Simulation summary

Task: estimate the r2SCAN+rVV10 result for PtRbCs5Te2 (Amm2).
Answer: cell volume per atom 45.3 Å³/atom

Q: What does DFT (r2SCAN) give for ordered RuSe0.25S1.75 (R-3)?
A: The cell volume per atom is 15.2 Å³/atom.

Task: estimate the DFT-PBEsol result for NbTi3C2N2 (R-3m).
Answer: cell volume per atom 9.9 Å³/atom

Task: estimate the DFT (r2SCAN) result for CoAu7Bi6Sb10 (R-3).
Answer: cell volume per atom 25.7 Å³/atom

Task: estimate the r2SCAN+D4 result for LaSiC6 (P-1).
Answer: cell volume per atom 12.2 Å³/atom

Task: estimate the r2SCAN+rVV10 result for NbTaO4F2 (Pnma).
Answer: cell volume per atom 14.8 Å³/atom

Q: What does DFT (r2SCAN) give for Ge20Si3 (Pm-3n)?
A: The cell volume per atom is 25.3 Å³/atom.

Q: What does DFT (r2SCAN) give for CuPd2Ta (I4/mmm)?
A: The cell volume per atom is 14.5 Å³/atom.